Crystal	Space group	Theory	Result
La₃In₂Ga	P3̄m1	DFT-r2SCAN	bare conduction-electron plasma energy Ep 3.27 eV; lowest plasmon excitation energy 11.82 eV; localised surface plasmon Q factor (−ε1/ε2) for 633 nm light 0.10; opaque-surface solar absorptance α_sol 38 %; light transmittance τv of a 10 nm layer 20 %; width of the energy range where the principal components of Re ε differ in sign 0.00 eV
BaLaRh2Sb2	P-3m1	r2SCAN+rVV10	ΔEf -0.93 eV atom⁻¹